Computed values

Calculations on Ti5Mg4 (space group I4/mmm) with DFT-PBEsol yield a magnetic moment of 0.1 μB/atom. Calculations on NbCr2Se5S (space group Cm) (uniaxially strained by +1% along [010]) with hybrid DFT (HSE06) yield a magnetic moment of 0.6 μB/atom. With DFT (r2SCAN), we obtain for Na2AlNiO4 (space group P2/m) (P = 6 GPa) (remark: not the ground state) a magnetic moment of 0.0 μB/atom. With rVV10, we obtain for Mn2CoS2O4 (space group Cm) (uniaxially strained by +1.6% along [010]) a magnetic moment of 0.6 μB/atom. With PBEsol+SOC, we obtain for RbNdS2 (space group R-3m) (+4.5% [0001]/[11-20] shear strain) a magnetic moment of 0.7 μB/atom. Calculations on H4FeO2Br2 (space group C2/m) (up-up-down-down antiferromagnetic order) with DFT-PBEsol yield a magnetic moment of 0.0 μB/atom. With DFT (LDA), we obtain for CaMgCo2Si2 (space group P-3m1) (P = 9 GPa) a magnetic moment of 0.0 μB/atom. With DFT (r2SCAN), we obtain for TiZnAu (space group I4mm) a magnetic moment of 0.3 μB/atom. With DFT-PBEsol, we obtain for WMn2AlB4 (space group Pmmm) a magnetic moment of 0.3 μB/atom. Calculations on CoPt6In (space group P4/mmm) with BEEF-vdW (remark: not the ground state) yield a magnetic moment of 0.4 μB/atom. Calculations on hcp Ni (space group P63/mmc) with WC yield a magnetic moment of 0.6 μB/atom. As measured, Ni (fcc, Fm-3m) has a saturation moment per atom of 0.606 μB (0 K). With hybrid DFT (HSE06), we obtain for Y6IrO12 (space group R-3) (uniaxially strained by +3% along [0001]) a magnetic moment of 0.2 μB/atom.